First-principles data

formula	space group	functional	remark	result	expt.
Cu$_{16}$Zn$_{7}$CoSn$_{8}$S$_{32}$	I$\bar{4}$, #82	r2SCAN	-	maximum on-site magnetic moment 2.24 μB; net magnetization 0.00 T; energy by which FM order is favored over the best competing order -1 meV per magnetic atom	-
Ni$_{2}$Os	Immm, #71	r2SCAN	-	maximum on-site magnetic moment 0.34 μB; net magnetization 0.33 T; absolute value of the spin polarization at E$_{F}$ 37 %; energy by which FM order is favored over the best competing order 7 meV per magnetic atom	-
Co$_{3}$Ga$_{4}$	R$\bar{3}$m, #166	r2SCAN	-	maximum on-site magnetic moment 0.70 μB; net magnetization 0.00 T; absolute value of the spin polarization at E$_{F}$ 0.00 %; energy by which FM order is favored over the best competing order -6 meV per magnetic atom	-
CeFeGe$_{3}$	I4mm, #107	r2SCAN	-	maximum on-site magnetic moment 1.44 μB; net magnetization 0.01 T; absolute value of the spin polarization at E$_{F}$ 34 %	-
MnRuSn$_{4}$	I422, #97	r2SCAN	the magnetic order is undecided	maximum on-site magnetic moment 3.55 μB; net magnetization 0.00 T; absolute value of the spin polarization at E$_{F}$ 0.00 %; energy by which FM order is favored over the best competing order -1 meV per magnetic atom	-
cubic spinel calcium ferrite	-	r2SCAN+U	-	maximum on-site magnetic moment 4.02 μB; net magnetization 0.00 T; energy by which FM order is favored over the best competing order -17 meV per magnetic atom	CaFe2O4 (Pnma): ordered moment 4 μB (for Fe, 4.2 K)
Ca$_{3}$Co$_{16}$AlO$_{32}$	C2, #5	r2SCAN+U	the magnetic order is undecided	maximum on-site magnetic moment 1.86 μB; net magnetization 0.06 T	-
CrCu$_{63}$	Fm$\bar{3}$m, #225	r2SCAN	-	maximum on-site magnetic moment 3.33 μB; net magnetization 0.07 T; absolute value of the spin polarization at E$_{F}$ 7 %; energy by which FM order is favored over the best competing order 111 meV per magnetic atom	-